rutile TiO2, nickel substitutional on titanium, charge +2, spin 1, about Cs symmetry, nucleus: O with 1 Ni at 1.85 Å and 2 Ti at 1.95 to 1.98 Å, 2.79 Å from the atom with the most spin, mean of 2 alike by DD-PBE0 on HSE06 geometries (remark: a lower, rearranged state exists; the ground state is unsure) -> ¹⁷O A_iso 1.98 MHz, axial component of the ¹⁷O hyperfine tensor, (A∥ − A_iso)/2 1.98 MHz, nuclear quadrupole coupling constant of ¹⁷O -7.51 MHz, net spin within the atom's Voronoi cell -0.011 electrons
low-cristobalite SiO2(101) (single-silanol coverage: 4.9 nm⁻²), band of the torsion of OH bonded to Si (mixed with the bend of OH bonded to Si and Ta; torsion of OH bonded to Ta; the lower in wavenumber of 2 such; 2 modes per cell) at the reacting site before the step Ta-O-H* + HfCl4 → Ta-O-HfCl3* + HCl (earlier: TaCl5 binds at O-H and loses Cl as HCl, then H2O replaces the grafted group's Cl with OH, releasing HCl (four times)), 1.6 nm² cell by rev-vdW-DF2 (remark: not checked against measurements; less sure, as it couples to atoms that were held) -> IR band intensity per simulation cell (electric field along the surface normal) 9.4 km/mol
splitting of surface-bound HBr into adsorbed bromine and hydrogen atoms on Hf/N-terminated HfN(100) by RPBE//rev-vdW-DF2 (remark: probably too high; no saddle, as the path falls straight to the products; a reactant or product has no intact minimum) -> E_max of the proposed path vs. gas-phase reactant -0.06 eV
3R-MoS2 in R3m, erbium substitutional on molybdenum by r2SCAN+rVV10 with HSE06 band edges + a hydrogenic model with r2SCAN's band mass (remark: the carriers may be the host's own; this method missed its lab check; 4f levels left out) -> trap level Et − Ev (0/1-) 0.08 eV, trap depth Ec − Et (0/1-) 1.34 eV
non-crystalline In-Zn oxide of metal composition In:Zn = 1:2, O atom (bonded to 1 In and 3 Zn; 2.49 Å from the defect) at interstitial H (charge -1; as a hydroxyl; nearest metals Zn at 2.4 Å, Zn at 2.4 Å, Zn at 2.4 Å, Zn at 2.4 Å and In at 2.5 Å) by LAK on r2SCAN geometries (remark: such values missed their lab check; a learned potential made the glass; it may ionize in a larger cell; metals trap two of the electrons, and in HSE06 such forms are almost never as stable as charge +1) -> ¹⁷O quadrupole coupling C_Q (eQV_zz/h) -1.87 MHz
amorphous In-Ga-Zn oxide (In:Ga:Zn = 3:1:2), O atom (neighbours Zn at 1.95 Å (which has 4 O), Ga at 1.96 Å (5 O), Zn at 1.97 Å (4 O), Zn at 2.07 Å (4 O)), defect-free, quenched sample 7, 1 eV broadening, energy scale calibrated to ZnO's measured peak by r2SCAN with half a core hole (remark: such values missed their lab check; a learned potential made the glass) -> oxygen K-edge photoabsorption onset (defined by σ reaching 0.25 Mb) 532.64 eV, center of gravity of the O K-edge absorption from 528 to 548 eV 539.05 eV, energy position of peak 1 of 4 in the O K-edge X-ray absorption near-edge structure 535.1 eV, hν at the 2nd of 4 O K-edge absorption maxima 537.8 eV, O K-edge XAS peak energy E_peak (3rd of 4) 542.7 eV, oxygen K-edge absorption peak energy (4th of 4 peaks) 546.5 eV
polar orthorhombic (Pca21) ZrO2 with C on 3.12% of the anion sites and compensating vacancies on 3.12% of the O sites, stress-free, Zr32C2O60 cell, single domain, axis 1 the long one and 3 along the polarization as counted from fluorite by PBEsol (remark: not checked against measurements) -> stiffness coefficient C11 346 GPa, stiffness coefficient C22 383 GPa, stiffness coefficient C33 380 GPa, stiffness coefficient C23 134 GPa, stiffness coefficient C13 115 GPa, stiffness coefficient C12 141 GPa
c-Si, substitutional sulfur impurity, neutral, 1e20 defects/cm³ by PBEsol (partly with r2SCAN force constants) + T-matrix and Boltzmann transport (remark: the same calculation in r2SCAN missed its lab check; rough, as its electronic state depends on the k-points; the force constants are rough; sensitive to a small gap between the defect's levels) -> phonon thermal conductivity at 200 K 76.9 W/(m·K), phonon thermal conductivity at 400 K 44.2 W/(m·K), phonon thermal conductivity at 600 K 31.8 W/(m·K)
short-circuited TiN(111)/HfO2(001)/TiN(111) capacitor with a polar Pca2_1 film and Ti-terminated electrodes, 8 cation planes thick, rock-salt TiN strained to fit the film, abrupt single-domain model, polarization counted from cubic fluorite, with 1 O added for each outermost cation at its top interface, polarized toward the top interface by PBEsol with a finer k-mesh on r2SCAN+rVV10 geometries (remark: not checked against measurements; includes any change in the interface's reconstruction) -> uncorrected change in energy on oxygen uptake by the stoichiometric interface, with O2 at 0 K as reference -5.16 eV per O added
ZrC in Fm-3m, Zn migration by the interstitial mechanism by r²SCAN -> net Bader charge of the Zn atom in the transition state 0.31 e, magnetic moment of Zn at the transition state 0 μB, transition-state relaxation volume 19.5 Å^3, minimum Zn-C distance at the transition state 1.86 angstrom, minimum Zn-Zr distance at the transition state 2.23 angstrom
B-Nb2O5 in C2/c, interstitial W by DD-RSH-CAM (remark: a lower state may be missing; spin-orbit coupling matters here, and is left out; less sure for a partly filled d or f shell; the guest may have taken a host atom's site; this method missed its lab check) -> trap level Et − Ev (5+/4+) 3.48 eV, trap depth Ec − Et (5+/4+) 1.34 eV, trap level Et − Ev (4+/2+) 3.88 eV, trap depth Ec − Et (4+/2+) 0.94 eV
Cl at an interstitial site in amorphous In-Ga-Zn oxide (In:Ga:Zn = 1:1:4 at. ratio), at a site where it rests at charge -1 as a chloride ion, with Cl bonded to Zn at 2.45 Å, Zn at 2.49 Å, Zn at 2.65 Å, Zn at 2.76 Å, Fermi level at the conduction band minimum, against ½Cl2 by HSE06 (remark: a learned potential made the glass; not checked against measurements; one site in one model; includes a lasting rearrangement of the glass) -> energy of formation for charge state -1 -0.88 eV
rutile TiO2 supercell (16 formula units) containing 1 interstitial Li plus 1 Ga substituting for Ti, lowest arrangement found, stress-free, space group Cm by r2SCAN+rVV10 (remark: not checked against measurements; the rutile cell can't hold a distortion that may lower it) -> Ga-site ECoN 6, greatest distance of any Ga atom from its ideal site 0.01 angstrom, greatest distance of any O atom from its ideal site 0.15 angstrom, average bond length dav of Li 1.943 angstrom, shortest Li–ligand distance 1.818 angstrom, Li-site ECoN 5
monoclinic HfO2 in P21/c, N on O's site next to Sn on Hf's site, charge +2, spin 1/2, on the O site with 3 Hf at a mean 2.08 Å, about C1 symmetry, nucleus: O with 1 N at 1.39 Å and 3 Hf at 2.25 to 2.28 Å, 1.39 Å from the atom with the most spin by DD-PBE0 on HSE06 geometries -> ¹⁷O A_iso -11.9 MHz, axial component of the ¹⁷O hyperfine tensor, (A∥ − A_iso)/2 -21.4 MHz, nuclear quadrupole coupling constant of ¹⁷O -11.5 MHz, net spin within the atom's Voronoi cell 0.114 electrons
subsurface interstitial F under the Ni-terminated δ-Ni2Si(100) surface, axes b < a < c, the most weakly bound atom of an adsorbed layer of 5.7 F atoms/nm² (3 per cell), with the others left on the surface, most stable site up to 2.15 Å deep by rev-vdW-DF2 (remark: this method missed its lab check on pure metals) -> ΔE relative to on-surface F 2.89 eV
vacant In site near the interface of Al2O3 with In-terminated InP(001), 6.5 Å into the InP from interface 1, the upper cation-terminated (001) face of InP against Al2O3, at a site bonded to 4 P by HISS (remark: one site in one model; a metastable level in HSE06; the defect moves or rebonds away from this site; not converged with the cell's size; the same calculation in HSE06 missed its lab check) -> (+1/0) charge transition level above the VBM of InP 1.56 eV
amorphous In-Ga-Zn-O (In:Ga:Zn = 2:1:1), O atom (bonded to 1 In, 1 Ga and 1 Zn; to 1 In, 1 Ga and 2 Zn without the defect; 2.56 Å from the defect) at interstitial H (charge -1; as H on metal; nearest metals In at 1.8 Å, In at 1.9 Å, Zn at 2.7 Å, Zn at 3.0 Å and In at 3.2 Å) by HSE06 on r2SCAN geometries (remark: such values missed their lab check; a learned potential made the glass; usually not the lowest form at this charge) -> ¹⁷O quadrupole coupling C_Q (eQV_zz/h) 5.42 MHz
cubic SiC in F-43m, in hydrostatic tension by r²SCAN -> shortest Si–C bond length at peak stress among bonds present in the unstrained crystal 2.19 angstrom, length of the longest original Si–C bond at the stress maximum 2.19 angstrom
P42/nmc-phase Hf0.5Zr0.5O2 (tetragonal), clamped to the polar phase's (011) plane at -2% biaxial strain, in its own lowest orientation, one quasi-random Hf16Zr16O64 cell by PBEsol (remark: the same calculation in r2SCAN+rVV10 missed its lab check) -> energy difference from the polar Pca2_1 film, E − E_film(Pca2_1) 35.5 meV per formula unit
Ruddlesden-Popper Ca5Sn4O13, stress-free, space group Cmc21, the ideal Ruddlesden-Popper cell's axes a ≤ b by PBEsol on r2SCAN+rVV10 geometries (remark: not checked against measurements) -> ⟨Z*aa⟩ of Ca 2.42 e, mean Born charge of calcium in the b direction 2.42 e, average c-axis Born charge of calcium 2.44 e, ⟨Z*aa⟩ of Sn 4.23 e, mean Born charge of tin in the b direction 4.23 e, average c-axis Born charge of tin 3.97 e
Si0.5Ge0.5(100)-(2×1), with one Cl on each dimer atom, etch step (*Si)2SiCl2 → the surface without it + SiCl2(g) (SiCl2 leaving; once the site has reacted with 1 HCl), at the Si that starts bonded to Cl at 2.06, Cl at 2.07, Si at 2.36 and Si at 2.38 Å, whose 2.36 Å bond breaks, whose 2.38 Å bond breaks, 1.22 nm² cell by transition-state theory on r2SCAN+rVV10 (remark: this method missed its lab check on barriers; a lower path may exist; includes the strain of a crowded layer; one random arrangement of the alloy; other bonds change too; the products lie above the transition state) -> log10 of the first-order rate constant (s⁻¹) for crossing the reaction barrier at 25 °C -24.9, log10 of the first-order rate constant (s⁻¹) for crossing the reaction barrier at 250 °C -8.3, log10 of the first-order rate constant (s⁻¹) for crossing the reaction barrier at 600 °C 0.5
cubic AlAs in F-43m, in shear on (110) along [1-10], other stresses relaxed by r²SCAN -> stiffness of the softest long-wavelength acoustic mode at a shear strain of 45.5% 0.1 GPa
rutile GeO2, oxygen-site vacancy complexed with a silicon substitutional on germanium, charge +1, spin 1/2, about C2v symmetry, nucleus: Ge with 5 O at 1.83 to 1.90 Å, with the most spin, mean of 2 alike by HSE06 (remark: this charge is never the stable one; the isotropic part lacks core polarization) -> smallest-magnitude principal value of the ⁷³Ge hyperfine tensor -205 MHz, principal HFCC A(⁷³Ge), intermediate in magnitude -205 MHz, germanium-73 hyperfine interaction along the principal axis of strongest coupling -227 MHz
Ge on Ga's site with added H near the interface of amorphous HfO2 on amorphous InGaZnO4, 2.9 Å into the amorphous InGaZnO4 from interface 1 by r²SCAN (remark: one site in one model; not checked against measurements) -> energy of reaction for passivation, atoms referenced to H2 molecules, Fermi energy at midgap of a-InGaZnO4 (negative = exothermic) -1.34 eV
adsorbate-free Ir(111), band of the symmetric C-H stretch of CH3 bonded to Al (one mode per cell) at the reacting site before the step Cl* + AlMe2* → AlMe2Cl (earlier: AlMe2Cl monomer dissociates at its bond to Cl), 1.0 nm² cell by rev-vdW-DF2 (remark: such values missed their lab check in r2SCAN+rVV10) -> harm. freq. 2930 cm⁻¹
a Si dangling bond (backed by three O) near the interface of SiO2 on Si(110), 4.3 Å into the amorphous SiO2 from interface 2, total charge 0, reaction: Si-H + H2O → Si-OH + H2 by HSE06 (remark: one path at one site in one model; may include a change elsewhere in the stack; not checked against measurements) -> back-reaction barrier, Eb,rev 2.11 eV
InSb (F-43m) with Se on 1.56% of the Sb sites (2.3×10²⁰ cm⁻³), periodic array of neutral dopants, at the undoped r2SCAN+rVV10 lattice, no spin-orbit coupling by LAK on r2SCAN geometries (remark: not checked against measurements; the sampled k-points may miss some valleys) -> EF − E_CBM of the pure host at equal electron concentration with a homogeneous compensating background charge 0.762 eV
Mo(V) Σ3 (112)/[1-10] symmetric tilt grain boundary, bcc Mo host with V at the boundary, one solute atom per 0.73 nm² by RPBE (remark: only its sign in r2SCAN was checked against measurements) -> Rice-Wang ΔW_sep per solute, most favorable free-surface site on either side of the fracture (< 0 embrittling) -0.16 eV
As_Al near the Al2O3/cation-terminated In0.5Ga0.5As(001) interface, 3.2 Å into the amorphous Al2O3 from interface 1, the upper cation-terminated (001) face of In0.5Ga0.5As against Al2O3, at a site bonded to 4 O by r²SCAN (remark: one site in one model; one charge is only metastable; not converged with the cell's size; the same calculation in HSE06 missed its lab check) -> (+2/0) charge transition level above the VBM of In0.5Ga0.5As -0.38 eV, (+1/0) charge transition level above the VBM of In0.5Ga0.5As -1.36 eV
non-crystalline In-Ga oxide of metal composition In:Ga = 1:1, In atom (neighbours O at 2.01, 2.02, 2.11, 2.12 and 2.45 Å; nearest metal Ga at 3.04 Å), defect-free, quenched sample 7 by r2SCAN ΔSCF (remark: not checked against measurements; a learned potential made the glass) -> ΔEB(In 3d) with respect to the pristine-film In average 0.06 eV
interstitial carbon near the interface of nitridated SiO2 on 4H-polytype SiC(11-20), 5.3 Å into the amorphous SiO2 from interface 2, bonded to 1 O + 1 Si at charge +2, bonded to 1 O + 2 Si at charge -1 by HSE06 (remark: one site in one model; includes a wider rearrangement of the stack; this method missed its lab check) -> thermodynamic transition level ε(+2/0) relative to the 4H-SiC valence band maximum 0.17 eV, EC − E(+2/0) for 4H-SiC 2.97 eV, thermodynamic charge-state transition energy (+2/0) measured from the valence band top of amorphous SiO2 2.74 eV, trap depth below the conduction band of amorphous SiO2, +2/0 transition 4.74 eV
CoSi2 in Fm-3m, free-standing 1.24 nm thick (100) film, 9 atomic layers, both faces Si-terminated, with 7.1 O atoms/nm² adsorbed in an ordered layer on the top face by PBEsol on rescaled r2SCAN geometries (remark: not checked against measurements) -> surface binding energy per adsorbed O atom with respect to ½ O2 (negative if favourable, not ZPE-corrected) -3.28 eV